compound, symmetry, system, method, remark, result
Ti4MoAl3, Cm, -, TPSS, "doubtful: the average over energy may be far from the value at the Fermi level itself, and can even change the other way", density of states within about 0.2 eV of the Fermi level 0.784 states/eV per atom
Al₂NTe, #166, -, PBEsol, -, density of states within about 0.2 eV of the Fermi level 0.315 states/eV per atom; mean Fermi velocity 7.816 10⁵ m/s
TiMoS₃Se, #156, -, r2SCAN+rVV10, "doubtful: the average over energy may be far from the value at the Fermi level itself, and can even change the other way", density of states within about 0.2 eV of the Fermi level 0.110 states/eV per atom
ZrSi3, I4/mmm, on the lattice of ZrGa3, PBE, -, density of states within about 0.2 eV of the Fermi level 0.531 states/eV per atom; mean Fermi velocity 5.323 10⁵ m/s
PbSiCSn, Pmn21, -, PBEsol, -, density of states within about 0.2 eV of the Fermi level 0.368 states/eV per atom
ZrMoN2, P-6m2, -, r2SCAN, -, density of states within about 0.2 eV of the Fermi level 0.356 states/eV per atom; mean Fermi velocity 2.493 10⁵ m/s
GeWS2Te2, P3m1, -, LDA, -, density of states within about 0.2 eV of the Fermi level 0.531 states/eV per atom
NbCd, Pmma, +0.5% biaxial strain in the (001) plane, PBEsol, -, "density of states within about 0.2 eV of the Fermi level 0.791 states/eV per atom; mean Fermi velocity 3.765 10⁵ m/s; energy relative to the unstrained cell 0.559 meV/atom; mean in-plane stress, positive in tension 1.236 GPa"
Au₂SnSe₃, #44, -, PBEsol, -, density of states within about 0.2 eV of the Fermi level 0.238 states/eV per atom
ZrHf3Si2Ge2, Pmm2, -, PBEsol, -, density of states within about 0.2 eV of the Fermi level 0.421 states/eV per atom
CsCl-type cobalt monosilicide, -, -, r2SCAN, -, density of states within about 0.2 eV of the Fermi level 0.283 states/eV per atom; mean Fermi velocity 4.441 10⁵ m/s; spin polarisation near the Fermi level -33.16 %; largest spin moment on one atom 1.001 μB
AgPbAlAs₂, #47, -, LDA, -, density of states within about 0.2 eV of the Fermi level 0.373 states/eV per atom